DFT results

cubic La₂CdS₄ [Fd-3m] | DFT-r2SCAN | average volume per atom 28.9 Å³/atom
rhombohedral HoInSe₂ [R-3m] | PET-OMat-S (machine-learned potential) | average volume per atom 28.7 Å³/atom
orthorhombic Sc₃HfCo₄ [Pmmm], +1.5% (001) biaxial strain | MACE-MPA-0 (machine-learned potential) | average volume per atom 15.6 Å³/atom
orthorhombic zirconium pentatelluride (ZrTe₅) [Cmcm] | MACE-MPA-0+D3(BJ) (machine-learned potential) | average volume per atom 32.8 Å³/atom
tetragonal SnZn₄Se₅ [I4/mmm], under 10 GPa pressure | DFT-r2SCAN | average volume per atom 18.4 Å³/atom
Pt2Al [Pnma], +1.5% biaxial strain in the (100) plane | MEAM (force field) | average volume per atom 14.7 Å³/atom
Cu2VGaO4 [P-6m2] | DFT-r2SCAN | average volume per atom 10.9 Å³/atom
Zr3Co2PdAl3 [P-62m] | DFT-PBEsol | average volume per atom 16.0 Å³/atom
monoclinic InGa₃Al₄As₈ [C2], under 1.5 GPa pressure | DFT-PBEsol | average volume per atom 23.1 Å³/atom
monoclinic MnRh₂WO₈ [P2/m] | MACE-MPA-0 (machine-learned potential) | average volume per atom 11.3 Å³/atom
hexagonal Pd₂Cd [P6₃/mmc] | AM05 | average volume per atom 16.1 Å³/atom
rhombohedral Ca₂Sc₃GaB₄O₁₄ [R3] | SevenNet-0 (machine-learned potential) | average volume per atom 15.4 Å³/atom